Calculated properties

Within rev-vdW-DF2, SbAl3As4 (P3m1) (remark: without LO-TO splitting) is found to have a maximum zone-center phonon frequency (no LO-TO splitting) of 350 cm-1. Zn4PdY (#160) was studied in DFT (PBEsol), where its lowest optical-branch frequency at the BZ center (negative for an imaginary mode) equals 74.33 cm-1. BiSbSe3 (Pmn21) was studied in r2SCAN+D3(BJ), where its mean atomic volume equals 28.1 Å^3/atom. Within HISS, InTaO4 (Cmmm) (+1.5% shear strain between [010] and [100]) is found to have a calculated band gap of 4.98 eV. CuNiBaSi (#187) was studied in hybrid DFT (HSE06), where its electronic density of states near the Fermi level (within about 0.2 eV) equals 0.433 states/eV per atom. Pt2Mo (#227) was studied in r2SCAN-L (remark: doubtful), where its electronic density of states near the Fermi level (within about 0.2 eV) equals 0.533 states/eV per atom. Y4O (#221) was studied in DFT (PBEsol), where its heat of formation equals -1.14 eV atom⁻¹. Within DFT (LDA), stannite SnCdAg2S4 (remark: without LO-TO splitting) is found to have a maximum zone-center phonon frequency (no LO-TO splitting) of 330 cm-1. Within RPA@r2SCAN, LiHSe (#160) (remark: doubtful: it includes the strain energy of another functional's geometry) is found to have a heat of formation of -0.66 eV atom⁻¹. Al3Os2Mn (#65) was studied in DFT (r2SCAN), where its calculated density equals 10.49 g/cm^3, its mean NN distance equals 2.569 angstrom, its lattice parameter along the a axis equals 4.169 angstrom, its cell parameter along the b axis equals 12.73 angstrom, its cell parameter along the c axis equals 3.082 angstrom and its average Os-site bond length (12 nearest neighbors) equals 2.723 angstrom. Within r2SCAN+SOC, Ni2Y2GeSi (#187) (using the La2Ni2GeSi cell parameters) is found to have an electronic density of states near the Fermi level (within about 0.2 eV) of 0.869 states/eV per atom. Within HSE12, Al2ScN3 (#156) is found to have a calculated band gap of 4.50 eV. Na6OSI2 (#225) was studied in hybrid DFT (HSE06), where its calculated direct band gap equals 3.415 eV. Pt3Ru (#47) was studied in DFT (r2SCAN), where its compression modulus equals 289 GPa. Within optB88-vdW, Sn2SrCs2Se4 (#12) is found to have a mean atomic volume of 36.5 Å^3/atom. Within DFT (PBEsol), Ag4LuLa3O4 (#107) is found to have a mean atomic volume of 19.6 Å^3/atom. Within DFT (r2SCAN), SnNi2MnSc2 (#164) (using the Sc2MnRu2Sn cell parameters) is found to have a mean NN distance of 2.689 angstrom and an average Ni-site bond length (14 nearest neighbors) of 3.042 angstrom. Hf2TeSe (Imma) was studied in rev-vdW-DF2, where its electronic density of states near the Fermi level (within about 0.4 eV) equals 0.633 states/eV per atom. Within DFT (LDA), Mg3Pd2CuGa3 (P-62m) is found to have an electronic density of states near the Fermi level (within about 0.2 eV) of 0.364 states/eV per atom. Within MACE-MPA-0 (machine-learned potential), MgCa2N2 (#12) (+1% biaxial (001) strain at constant perpendicular cell length) is found to have a lowest optical-branch frequency at the BZ center (negative for an imaginary mode) of 138.8 cm-1. Al2Ga2Te5Se (#8) was studied in r2SCAN+D3(BJ), where its lowest optical-branch frequency at the BZ center (negative for an imaginary mode) equals 36.90 cm-1. Ca2OS (#166) was studied in DFT (PBEsol), where its elastic stiffness c13 equals 46.93 GPa, its elastic stiffness c33 equals 149.3 GPa, its elastic stiffness c44 equals 59.66 GPa, its Poisson's ratio ν_H in the Hill approximation equals 0.244, its isotropic aggregate V_P equals 6.954 km/s and its polycrystalline transverse sound velocity equals 4.045 km/s. LiZrSi (#187) was studied in PET-OMAD-S (machine-learned potential), where its lowest optical-branch frequency at the BZ center (negative for an imaginary mode) equals 149.0 cm-1. ordered InP0.4As0.6 (#119) was studied in PET-OMat-S (machine-learned potential), where its compression modulus equals 52 GPa. Zn3Ag3PdCo2Sc3 (#44) was studied in hybrid DFT (HSE06), where its calculated band gap equals 0.00 eV. Within DFT (r2SCAN), NbRb3SeTe3 (#160) ((0001) in-plane biaxial strain of -2.4%) is found to have a lattice parameter along the a axis of 12.31 angstrom, a cell parameter along the c axis of 7.490 angstrom, a calculated density of 4.109 g/cm^3, a mean NN distance of 2.831 angstrom, a smallest first-neighbour distance of selenium of 2.373 angstrom and a maximum first-shell bond length around selenium of 2.373 angstrom. HgK2Se (#225) was studied in DFT (PBEsol), where its electron effective mass m* equals 0.36 m₀. Zn2PtSr (#160) was studied in PET-OMat-S (machine-learned potential), where its shear modulus (VRH average) equals 19.88 GPa, its modulus of elasticity (Hill average) equals 52.94 GPa, its elastic stiffness c11 equals 111.1 GPa, its elastic stiffness c12 equals 67.38 GPa, its elastic stiffness c13 equals 21.64 GPa and its elastic stiffness c33 equals 65.13 GPa. AuZr2As4 (#115) (using the Zr2CuAs4 cell parameters) was studied in DFT (r2SCAN), where its lowest optical-branch frequency at the BZ center (negative for an imaginary mode) equals 60.24 cm-1. Within DFT (r2SCAN), InYNa2I6 (#146) is found to have a direction-averaged optical dielectric constant of 4.022 and a mean long-wavelength refractive index of 2.006. Within DFT (PBEsol), Al4AgCu3Mg4 (#10) is found to have an isotropic aggregate V_P of 5.999 km/s, a polycrystalline transverse sound velocity of 3.465 km/s and an elastic-constant Debye temperature T_D of 453.5 K. BiGaSe2Te (P21/m) (at 3 GPa) was studied in HSE06+D3(BJ), where its mean atomic volume equals 24.5 Å^3/atom.